Computed values

Crystal & Symmetry & Case & Theory & Electron effective mass m* [m0] \\
\hline
HfGeSi$_{2}$O$_{8}$ & I-4m2 & - & DFT-PBE & 0.38 \\
Zn2InAl3O8 & R-3m & - & SCAN & 0.32 \\
Li$_{2}$AsBiO$_{6}$ & R3 & - & mBJ & 0.75 \\
InGaSSe & - & two-dimensional (2D) nanosheet, biaxial in-plane strain ε = -0.5% & DFT-r2SCAN & 0.22 \\
MgZnSi2O6 & R3 & - & DFT-r2SCAN & 0.40 \\
ordered Ge$_{0.75}$Si$_{0.25}$O$_{2}$ & Cmmm & - & DFT-PBE & 0.26 \\
YInN$_{2}$ & R-3m & - & DFT-r2SCAN & 0.19 \\
ScInAl$_{2}$N$_{4}$ & Ama2 & - & DFT-PBEsol & 0.25 \\